formula; symmetry; method; result
ZrPtCuIn; F-43m; r2SCAN; "permittivity at 633 nm (ε1) 0.53; permittivity at 633 nm (ε2) 16"
Ta5W5Mo2; C2/m; r2SCAN; "mean Bader basin volume (Ta) 15.2 Å³; mean Bader basin volume (W) 18.1 Å³; mean Bader basin volume (Mo) 16.3 Å³"